Simulation summary

MS0 run on GaLaSe2 (space group Pmc21) (remark: doubtful: it includes the strain energy of another functional's geometry) finished: ΔHf = -1.4 eV atom⁻¹